{"compound": "a-InGaZnO4 at a low density of 5.53 g/cm³", "system": "O atom (bonded to 1 In, 1 Ga and 1 Zn; 3.29 Å from the defect) at interstitial H (charge +1; as a hydroxyl; nearest metals Zn at 2.6 Å, In at 2.7 Å, In at 2.8 Å, Ga at 3.2 Å and Ga at 3.2 Å)", "method": "HSE06 on r2SCAN geometries", "remark": "such values missed their lab check; a learned potential made the glass; includes a lasting rearrangement of the glass", "¹⁷O quadrupole coupling constant (C_Q) [MHz]": 3.87}
{"compound": "In-Ga-Zn oxide (amorphous, 2:1:2 metal atomic ratio)", "system": "O atom (of a hydroxyl; neighbours Zn at 2.11 Å (which has 4 O), In at 2.28 Å (5 O), In at 2.48 Å (5 O); H at 0.982 Å; 0.98 Å from the defect) at interstitial H (charge +1; as a hydroxyl; nearest metals In at 2.5 Å, Zn at 2.7 Å, In at 2.8 Å, Ga at 2.9 Å and In at 3.1 Å)", "method": "HSE06 on r2SCAN geometries", "remark": "such values missed their lab check; a learned potential made the glass", "¹⁷O quadrupole coupling constant (C_Q) [MHz]": -4.82, "asymmetry parameter η of the electric field gradient tensor": 0.56}
{"compound": "amorphous In-Ga oxide (In:Ga = 3:1)", "system": "O atom (bonded to 4 In; 3.49 Å from the defect) at interstitial H (charge -1; as H on metal; nearest metals In at 1.9 Å, In at 2.0 Å, Ga at 2.8 Å, Ga at 3.2 Å and In at 3.4 Å)", "method": "DFT (r2SCAN)", "remark": "such values missed their lab check; a learned potential made the glass; usually not the lowest form at this charge", "¹⁷O quadrupole coupling constant (C_Q) [MHz]": 1.75, "asymmetry parameter η of the electric field gradient tensor": 0.53}
{"compound": "In-Ga-Zn oxide (amorphous, 2:1:1 metal atomic ratio)", "system": "O atom (bonded to 3 In; 3.68 Å from the defect) at an O vacancy (charge +2; the missing O was bonded to 2 In and 1 Zn; nearest metals In at 2.2 Å, Zn at 2.4 Å, In at 2.4 Å, In at 3.1 Å and Zn at 3.2 Å)", "method": "DFT (r2SCAN)", "remark": "such values missed their lab check; a learned potential made the glass", "¹⁷O quadrupole coupling constant (C_Q) [MHz]": 5.62, "asymmetry parameter η of the electric field gradient tensor": 0.64}
{"compound": "amorphous Ga2O3", "system": "O atom (bonded to 3 Ga at 1.91 to 2.02 Å), defect-free, quenched sample 2", "method": "LAK on r2SCAN geometries", "remark": "such values missed their lab check; a learned potential made the glass", "¹⁷O quadrupole coupling constant (C_Q) [MHz]": 5.15}
{"compound": "amorphous In-Ga oxide (In:Ga = 1:1)", "system": "O atom (bonded to 1 In and 2 Ga; 2.72 Å from the defect) at an O vacancy holding one H (charge +1; as H on metal; the missing O was bonded to 1 In and 2 Ga; nearest metals Ga at 1.8 Å, Ga at 2.2 Å, In at 2.5 Å, Ga at 2.8 Å and In at 3.6 Å)", "method": "DFT (r2SCAN)", "remark": "such values missed their lab check; a learned potential made the glass", "¹⁷O quadrupole coupling constant (C_Q) [MHz]": 4.88, "asymmetry parameter η of the electric field gradient tensor": 0.71}
{"compound": "amorphous In-Zn-O with In:Zn = 1:3", "system": "O atom (bonded to 3 In and 1 Zn at 2.16 to 2.28 Å), melt-quench model no. 4, without defects", "method": "r2SCAN with semicore states", "remark": "such values missed their lab check; a learned potential made the glass", "¹⁷O quadrupole coupling constant (C_Q) [MHz]": -2.40}
{"compound": "In-Ga-Zn oxide (amorphous, 1:2:1 metal atomic ratio)", "system": "O atom (bonded to 2 In and 1 Ga; 3.60 Å from the defect) at interstitial H (charge -1; as a hydroxyl; nearest metals In at 2.6 Å, Ga at 2.6 Å, In at 2.6 Å, Ga at 2.9 Å and Ga at 3.3 Å)", "method": "HSE06 on r2SCAN geometries", "remark": "such values missed their lab check; a learned potential made the glass; metals trap two of the electrons, and in HSE06 such forms are almost never as stable as charge +1; includes a lasting rearrangement of the glass", "¹⁷O quadrupole coupling constant (C_Q) [MHz]": 5.75}
{"compound": "amorphous In-Zn-O with In:Zn = 5:1", "system": "O atom (bonded to 4 In; 3.48 Å from the defect) at interstitial H (charge -1; as a hydroxyl; nearest metals In at 2.5 Å, In at 2.6 Å, In at 2.6 Å, In at 2.7 Å and In at 3.0 Å)", "method": "HSE06 on r2SCAN geometries", "remark": "such values missed their lab check; a learned potential made the glass; it may ionize in a larger cell; metals trap two of the electrons, and in HSE06 such forms are almost never as stable as charge +1; includes a lasting rearrangement of the glass", "¹⁷O quadrupole coupling constant (C_Q) [MHz]": -1.98}
{"compound": "amorphous In-Ga-Zn oxide (In:Ga:Zn = 10:1:1)", "system": "O atom (bonded to 2 In and 1 Ga; 3.28 Å from the defect) at an O vacancy (charge 0; the missing O was bonded to 3 In; nearest metals In at 1.8 Å, In at 1.8 Å, In at 3.0 Å, In at 3.2 Å and In at 3.5 Å)", "method": "LAK on r2SCAN geometries", "remark": "such values missed their lab check; a learned potential made the glass", "¹⁷O quadrupole coupling constant (C_Q) [MHz]": 4.58}